Computed values

VMoSi2Ge2 (Cm) / r2SCAN / average distance from Si to its 10 nearest neighbors 2.646 angstrom / average distance from Ge to its 10 nearest neighbors 2.653 angstrom